Simulation summary

Compound  Space group  experiment  Method  Formation enthalpy [eV atom⁻¹]
rhombohedral InZrS2  R3m  -  r²SCAN  -1.30
monoclinic K3TiBr7  Cm  -  r2SCAN+rVV10  -1.65
trigonal NaLiSbCl6  P-31c  -  r2SCAN+rVV10  -1.47
orthorhombic Ag2S  Cmcm  Ag2S (α): formation enthalpy -31.8 kJ/mol (298 K)  r²SCAN  -0.12
triclinic TiOSCl6  P-1  -  r2SCAN+U+rVV10  -1.26
orthorhombic YZr5Zn6  Immm  -  r²SCAN  -0.30
La2Pd15Ag2  R-3m  -  r²SCAN  -0.38
orthorhombic HgSO4  Pmn2_1  formation enthalpy -704.2 kJ/mol (orthorhombic, 298 K)  r²SCAN  -1.14
AuRhCl4  C2/c  -  r2SCAN+rVV10  -0.66
TiMo2Ga2  P4/mbm  -  r²SCAN  -0.27
monoclinic La2WO4(TeO3)2  C2/c  -  r²SCAN  -2.44
monoclinic Th2CoAu  P2_1/m  -  r²SCAN  -0.43
Ba5LaS6  C2/m  -  r2SCAN+rVV10  -2.43
MgRhCu2  F-43m  -  r²SCAN  -0.14
orthorhombic La2CoCu  Amm2  -  r²SCAN  -0.02
cubic Ce6Mg23P  Fm-3m  -  r²SCAN  -0.20
orthorhombic RbMnZrSe3  Cmcm  -  r2SCAN+rVV10  -1.39
tetragonal Ca2Fe6P5  I4/mmm  -  r²SCAN  -0.61
orthorhombic FeNi2B  Pnma  -  r²SCAN  -0.20
tetragonal TiCo2Cu  P4/mmm  -  r²SCAN  -0.12
tetragonal SrCoAs2  P4/nmm  -  r²SCAN  -0.68
monoclinic AgSc2PuO8  C2/m  -  r²SCAN  -2.45
orthorhombic Sc6Co2Ga  Immm  -  r²SCAN  -0.30
tetragonal Ag4TiS5  I4  -  r²SCAN  -0.45
C9H4Cl3IO  P-1  -  r2SCAN+rVV10  0.04
rhombohedral NaLi2AsI6  R3  -  r2SCAN+rVV10  -0.88
orthorhombic LuCu4Al  Cmmm  -  r²SCAN  -0.32
hexagonal NbPtGa  P6_3/mmc  -  r²SCAN  -0.64
Ca2Ir2Sn2B  C2/m  -  r²SCAN  -0.67
La2Pd2GeAs  P-6m2  -  r²SCAN  -1.20
orthorhombic NbPtAu  Cmcm  -  r²SCAN  -0.47
Y2W2O7(TeO3)2  P-1  -  r²SCAN  -2.42